Calculations on Cu3AuN (Pm-3m) with HSE06 hybrid DFT yield a bulk modulus of 156 GPa.
With EAM (force field), we obtain for Fe2Co3Ni (P4mm) a bulk modulus of 151 GPa.